Computed values

Fe6Co5Ni in Pmmm, neutral vacancy on the Co sublattice (site 1 of 3), relative to the pure elements, supercell of 24 atoms by DFT (PBE) => energy of formation 1.51 eV
BiMn2SbO6 in R3, neutral Sb-on-Mn antisite (site 2 of 2), 30-atom cell by DFT (PBEsol) => calculated energy gap between occupied and unoccupied states 0.000 eV